Computed values

1. gas-phase reaction TaMeCl4 → TaCl4 + Me: a collision-limit estimate on PBE0-D3(BJ) (remark: not checked against measurements) log10 of an upper bound on the high-pressure rate constant in s⁻¹ at 200 °C -6.4, log10 of an upper bound on the high-pressure rate constant in s⁻¹ at 300 °C -2.2, log10 of an upper bound on the high-pressure rate constant in s⁻¹ at 400 °C 0.8
2. gas-phase reaction Ru(CO)4(py) → Ru(CO)3(py) + CO, py: pyridine: a collision-limit estimate on ωB97M-V//PBE0-D3(BJ) (remark: not checked against measurements) log10 of an upper bound on the high-pressure rate constant in s⁻¹ at 200 °C 5.8, log10 of an upper bound on the high-pressure rate constant in s⁻¹ at 300 °C 7.9, log10 of an upper bound on the high-pressure rate constant in s⁻¹ at 400 °C 9.3
3. gas-phase reaction AsH2(SH) → AsH2 + SH: a collision-limit estimate on ωB97M(2)//PBE0-D3(BJ) (remark: not checked against measurements) log10 of an upper bound on the high-pressure rate constant in s⁻¹ at 200 °C -11.0, log10 of an upper bound on the high-pressure rate constant in s⁻¹ at 300 °C -6.1, log10 of an upper bound on the high-pressure rate constant in s⁻¹ at 400 °C -2.7
4. gas-phase reaction SbMe2Cl → SbMe2 + Cl: a collision-limit estimate on ωB97M-V//PBE0-D3(BJ) (remark: not checked against measurements) log10 of an upper bound on the high-pressure rate constant in s⁻¹ at 200 °C -21.9, log10 of an upper bound on the high-pressure rate constant in s⁻¹ at 300 °C -15.2, log10 of an upper bound on the high-pressure rate constant in s⁻¹ at 400 °C -10.5
5. gas-phase reaction Rh(Me-amd)(cod) → Rh(cod) + Me-amd, Me-amd: N,N'-dimethylacetamidinato, cod: 1,5-cyclooctadiene: a collision-limit estimate on ωB97M(2)//PBE0-D3(BJ) (remark: not checked against measurements; far from the other functionals) log10 of an upper bound on the high-pressure rate constant in s⁻¹ at 200 °C -24.3, log10 of an upper bound on the high-pressure rate constant in s⁻¹ at 300 °C -16.5, log10 of an upper bound on the high-pressure rate constant in s⁻¹ at 400 °C -10.9
6. gas-phase reaction WCl4 → WCl3 + Cl: a collision-limit estimate on ωB97M(2)//PBE0-D3(BJ) (remark: not checked against measurements) log10 of an upper bound on the high-pressure rate constant in s⁻¹ at 200 °C -23.6, log10 of an upper bound on the high-pressure rate constant in s⁻¹ at 300 °C -16.5, log10 of an upper bound on the high-pressure rate constant in s⁻¹ at 400 °C -11.5
7. gas-phase reaction TaF4I → TaF4 + I: a collision-limit estimate on CCSD(T)//PBE0-D3(BJ) (remark: not checked against measurements) log10 of an upper bound on the high-pressure rate constant in s⁻¹ at 200 °C -12.6, log10 of an upper bound on the high-pressure rate constant in s⁻¹ at 300 °C -7.5, log10 of an upper bound on the high-pressure rate constant in s⁻¹ at 400 °C -3.9
8. the gas-phase reaction MoCl3(OiPr)2 → MoCl2(OiPr)2 + Cl: a collision-limit estimate on ωB97M(2)//PBE0-D3(BJ) (remark: not checked against measurements) log10 of an upper bound on the high-pressure rate constant in s⁻¹ at 200 °C -13.8, log10 of an upper bound on the high-pressure rate constant in s⁻¹ at 300 °C -8.4, log10 of an upper bound on the high-pressure rate constant in s⁻¹ at 400 °C -4.6
9. gas-phase reaction [Mg(tBu)2]2 → 2 Mg(tBu)2: a collision-limit estimate on r2SCAN-D4//PBE0-D3(BJ) (remark: not checked against measurements) log10 of an upper bound on the high-pressure rate constant in s⁻¹ at 200 °C 5.8, log10 of an upper bound on the high-pressure rate constant in s⁻¹ at 300 °C 8.3, log10 of an upper bound on the high-pressure rate constant in s⁻¹ at 400 °C 10.0
10. gas-phase reaction ZnCl(dmae) → ZnCl + dmae, dmae: 2-dimethylaminoethoxo: a collision-limit estimate on ωB97M-V//PBE0-D3(BJ) (remark: not checked against measurements; unsure, as CCSD(T) disagrees) log10 of an upper bound on the high-pressure rate constant in s⁻¹ at 200 °C -26.0, log10 of an upper bound on the high-pressure rate constant in s⁻¹ at 300 °C -18.1, log10 of an upper bound on the high-pressure rate constant in s⁻¹ at 400 °C -12.5
11. gas-phase reaction [SnF2]2 → 2 SnF2: a collision-limit estimate on ωB97M(2)//PBE0-D3(BJ) (remark: not checked against measurements) log10 of an upper bound on the high-pressure rate constant in s⁻¹ at 200 °C 1.1, log10 of an upper bound on the high-pressure rate constant in s⁻¹ at 300 °C 4.1, log10 of an upper bound on the high-pressure rate constant in s⁻¹ at 400 °C 6.1
12. the gas-phase reaction SnH3(nPr) → SnH3 + nPr: a collision-limit estimate on PBE0-D3(BJ) (remark: not checked against measurements) log10 of an upper bound on the high-pressure rate constant in s⁻¹ at 200 °C -10.0, log10 of an upper bound on the high-pressure rate constant in s⁻¹ at 300 °C -4.9, log10 of an upper bound on the high-pressure rate constant in s⁻¹ at 400 °C -1.4
13. gas-phase reaction BH3(NHMe2) → BH3 + HNMe2: a collision-limit estimate on ωB97M(2)//PBE0-D3(BJ) (remark: not checked against measurements) log10 of an upper bound on the high-pressure rate constant in s⁻¹ at 200 °C 1.1, log10 of an upper bound on the high-pressure rate constant in s⁻¹ at 300 °C 4.0, log10 of an upper bound on the high-pressure rate constant in s⁻¹ at 400 °C 6.1
14. gas-phase reaction CrO → Cr + O: a collision-limit estimate on ωB97M(2)//PBE0-D3(BJ) (remark: not checked against measurements) log10 of an upper bound on the high-pressure rate constant in s⁻¹ at 200 °C -36.5, log10 of an upper bound on the high-pressure rate constant in s⁻¹ at 300 °C -27.5, log10 of an upper bound on the high-pressure rate constant in s⁻¹ at 400 °C -21.2
15. gas-phase reaction Sn(tBu)Cl3 → SnCl3 + tBu: a collision-limit estimate on ωB97M(2)//PBE0-D3(BJ) (remark: not checked against measurements) log10 of an upper bound on the high-pressure rate constant in s⁻¹ at 200 °C -9.2, log10 of an upper bound on the high-pressure rate constant in s⁻¹ at 300 °C -4.0, log10 of an upper bound on the high-pressure rate constant in s⁻¹ at 400 °C -0.4
16. gas-phase reaction WF4 → WF3 + F: a collision-limit estimate on ωB97M-V//PBE0-D3(BJ) (remark: not checked against measurements) log10 of an upper bound on the high-pressure rate constant in s⁻¹ at 200 °C -39.7, log10 of an upper bound on the high-pressure rate constant in s⁻¹ at 300 °C -29.7, log10 of an upper bound on the high-pressure rate constant in s⁻¹ at 400 °C -22.7
17. gas-phase reaction GaMe2(SH) → GaMe2 + SH: a collision-limit estimate on PBE0-D3(BJ) (remark: not checked against measurements) log10 of an upper bound on the high-pressure rate constant in s⁻¹ at 200 °C -23.3, log10 of an upper bound on the high-pressure rate constant in s⁻¹ at 300 °C -16.2, log10 of an upper bound on the high-pressure rate constant in s⁻¹ at 400 °C -11.3
18. the gas-phase reaction Cu(hfac)(vtms) → Cu(vtms) + hfac, hfac: hexafluoroacetylacetonato, vtms: vinyltrimethylsilane: a collision-limit estimate on PBE0-D3(BJ) (remark: not checked against measurements) log10 of an upper bound on the high-pressure rate constant in s⁻¹ at 200 °C -32.0, log10 of an upper bound on the high-pressure rate constant in s⁻¹ at 300 °C -22.6, log10 of an upper bound on the high-pressure rate constant in s⁻¹ at 400 °C -16.0
19. gas-phase reaction AgI → Ag + I: a collision-limit estimate on ωB97M-V//PBE0-D3(BJ) (remark: not checked against measurements) log10 of an upper bound on the high-pressure rate constant in s⁻¹ at 200 °C -11.7, log10 of an upper bound on the high-pressure rate constant in s⁻¹ at 300 °C -7.2, log10 of an upper bound on the high-pressure rate constant in s⁻¹ at 400 °C -4.0
20. gas-phase reaction Be(OMe)2 → Be(OMe) + OMe: a collision-limit estimate on PBE0-D3(BJ) (remark: not checked against measurements) log10 of an upper bound on the high-pressure rate constant in s⁻¹ at 200 °C -36.1, log10 of an upper bound on the high-pressure rate constant in s⁻¹ at 300 °C -26.8, log10 of an upper bound on the high-pressure rate constant in s⁻¹ at 400 °C -20.2
21. gas-phase reaction AlCl(NH2)2 → Al(NH2)2 + Cl: a collision-limit estimate on ωB97M(2)//PBE0-D3(BJ) (remark: not checked against measurements) log10 of an upper bound on the high-pressure rate constant in s⁻¹ at 200 °C -39.1, log10 of an upper bound on the high-pressure rate constant in s⁻¹ at 300 °C -29.3, log10 of an upper bound on the high-pressure rate constant in s⁻¹ at 400 °C -22.5
22. gas-phase reaction GeMe3(SiCl3) → GeMe3 + SiCl3: a collision-limit estimate on CCSD(T)//PBE0-D3(BJ) (remark: not checked against measurements) log10 of an upper bound on the high-pressure rate constant in s⁻¹ at 200 °C -16.9, log10 of an upper bound on the high-pressure rate constant in s⁻¹ at 300 °C -10.5, log10 of an upper bound on the high-pressure rate constant in s⁻¹ at 400 °C -6.0
23. gas-phase reaction AlCpCl2 → AlCl2 + Cp: a collision-limit estimate on ωB97M(2)//PBE0-D3(BJ) (remark: not checked against measurements) log10 of an upper bound on the high-pressure rate constant in s⁻¹ at 200 °C -18.1, log10 of an upper bound on the high-pressure rate constant in s⁻¹ at 300 °C -11.6, log10 of an upper bound on the high-pressure rate constant in s⁻¹ at 400 °C -7.0
24. gas-phase reaction WH5 → WH4 + H: a collision-limit estimate on ωB97M-V//PBE0-D3(BJ) (remark: not checked against measurements) log10 of an upper bound on the high-pressure rate constant in s⁻¹ at 200 °C -9.1, log10 of an upper bound on the high-pressure rate constant in s⁻¹ at 300 °C -4.8, log10 of an upper bound on the high-pressure rate constant in s⁻¹ at 400 °C -1.7
25. gas-phase reaction TiCp2Me2 → TiCp2Me + Me: a collision-limit estimate on CCSD(T)//PBE0-D3(BJ) (remark: not checked against measurements) log10 of an upper bound on the high-pressure rate constant in s⁻¹ at 200 °C -1.6, log10 of an upper bound on the high-pressure rate constant in s⁻¹ at 300 °C 2.0, log10 of an upper bound on the high-pressure rate constant in s⁻¹ at 400 °C 4.5
26. gas-phase reaction FeI3 → FeI2 + I: a collision-limit estimate on CCSD(T)//PBE0-D3(BJ) (remark: not checked against measurements; a large T1 diagnostic) log10 of an upper bound on the high-pressure rate constant in s⁻¹ at 200 °C -0.4, log10 of an upper bound on the high-pressure rate constant in s⁻¹ at 300 °C 2.5, log10 of an upper bound on the high-pressure rate constant in s⁻¹ at 400 °C 4.4
27. the gas-phase reaction GeMe3(iPr) → GeMe3 + iPr: a collision-limit estimate on ωB97M(2)//PBE0-D3(BJ) (remark: not checked against measurements) log10 of an upper bound on the high-pressure rate constant in s⁻¹ at 200 °C -15.1, log10 of an upper bound on the high-pressure rate constant in s⁻¹ at 300 °C -9.0, log10 of an upper bound on the high-pressure rate constant in s⁻¹ at 400 °C -4.7
28. gas-phase reaction SnMeF3 → SnF3 + Me: a collision-limit estimate on PBE0-D3(BJ) (remark: not checked against measurements) log10 of an upper bound on the high-pressure rate constant in s⁻¹ at 200 °C -14.0, log10 of an upper bound on the high-pressure rate constant in s⁻¹ at 300 °C -8.4, log10 of an upper bound on the high-pressure rate constant in s⁻¹ at 400 °C -4.5
29. gas-phase reaction S(NMe2)2 → S(NMe2) + NMe2: a collision-limit estimate on PBE0-D3(BJ) (remark: not checked against measurements) log10 of an upper bound on the high-pressure rate constant in s⁻¹ at 200 °C -1.1, log10 of an upper bound on the high-pressure rate constant in s⁻¹ at 300 °C 2.6, log10 of an upper bound on the high-pressure rate constant in s⁻¹ at 400 °C 5.2
30. gas-phase reaction AlCl2(OH) → AlCl2 + OH: a collision-limit estimate on PBE0-D3(BJ) (remark: not checked against measurements) log10 of an upper bound on the high-pressure rate constant in s⁻¹ at 200 °C -37.9, log10 of an upper bound on the high-pressure rate constant in s⁻¹ at 300 °C -28.2, log10 of an upper bound on the high-pressure rate constant in s⁻¹ at 400 °C -21.4
31. the gas-phase reaction GaCl3(SMe2) → GaCl3 + Me2S: a collision-limit estimate on ωB97M-V//PBE0-D3(BJ) (remark: not checked against measurements) log10 of an upper bound on the high-pressure rate constant in s⁻¹ at 200 °C 5.9, log10 of an upper bound on the high-pressure rate constant in s⁻¹ at 300 °C 8.0, log10 of an upper bound on the high-pressure rate constant in s⁻¹ at 400 °C 9.4
32. gas-phase reaction SiCl2(NCMe) → SiCl2 + MeCN, NCMe: acetonitrile: a collision-limit estimate on ωB97M(2)//PBE0-D3(BJ) (remark: not checked against measurements) log10 of an upper bound on the high-pressure rate constant in s⁻¹ at 200 °C 13.0